Simulation summary

ZnRbP (11-20) surface in P-6m2, 8.1 Å film; r²SCAN+D3(BJ); electron affinity: 1.86 eV
Sn2HfGeO8 in Cm, V_O^{0} defect (site 6 of 8), 36-atom cell, from the pure elements; r²SCAN+rVV10 (remark: doubtful: it includes the strain energy of another functional's geometry); ΔEf: 5.50 eV
MoCs2F6 in P-3m1; r2SCAN meta-GGA; lattice parameter along the a axis: 6.270 angstrom; length of lattice vector c: 5.019 angstrom
Zr5Ti5Ge6 in Amm2, Al substituting for Ge (site 1 of 4), 1 in 12; r2SCAN meta-GGA; electronic DOS in a window of about ±0.4 eV centered on the Fermi energy: 0.584 states/eV per atom
W3NbSSe7 in Pm; GFN1-xTB (tight binding); electronic DOS in a window of about ±0.4 eV centered on the Fermi energy: 0.392 states/eV per atom
Pt4TiZr2Si4 in Immm; DFT (PBEsol); polycrystalline P-wave velocity: 5.443 km s⁻¹; transverse sound velocity vt of the polycrystalline aggregate: 2.891 km s⁻¹; ΘD (elastic): 383.3 K
Y2NiP in Amm2, (110) surface, 8.3 Å film; PBEsol+DMFT; largest long-lived d-shell local moment in the paramagnetic state: 0.044 μ_B; max. d-shell μ_inst: 1.022 μ_B; ratio of the quasiparticle effective mass to the band mass: 1.062
Sb2S2Te in R3m; HISS; electron effective mass: 0.98 m_0
Zn3Ag2Rh in P4/mmm; rev-vdW-DF2; electronic DOS in a window of about ±0.4 eV centered on the Fermi energy: 0.267 states/eV per atom
AlY4Cl5 (010) surface in C2/m, 3.7 Å film; r²SCAN+D3(BJ)-ATM; surface formation energy: 0.65 J m-2
Hg6CdTe7 in R3m, Hg_i^{0} defect, 42-atom cell; r2SCAN meta-GGA (remark: doubtful); net spin magnetisation per cell: 0.222 μ_B; largest atomic spin magnetic moment: 0.045 μ_B
InNaSe2 in R-3m, Hg_In defect, 1 in 7; PET-OMat-S (machine-learned potential); substitutional energy: 1.80 eV
Zn3SrSb3 in R-3; r2SCAN meta-GGA (remark: doubtful); electronic DOS in a window of about ±0.4 eV centered on the Fermi energy: 0.373 states/eV per atom
TiCoInS3 in P21/m, In_Co^{0} defect, 36-atom cell, from the pure elements; optPBE-vdW (remark: doubtful: it includes the strain energy of another functional's geometry); ΔEf: 1.63 eV
Rb2AsOF5 in I4mm; HSE06 hybrid DFT; computed band gap Eg: 5.58 eV
Ag2CaBa2S4 (010) surface in C2/m, 8.1 Å film; HSE06 hybrid DFT; mean nearest-neighbour (NN) spacing: 2.624 angstrom; z_max − z_min of the slab's atomic positions: 7.215 angstrom; shortest interatomic contact: 2.359 angstrom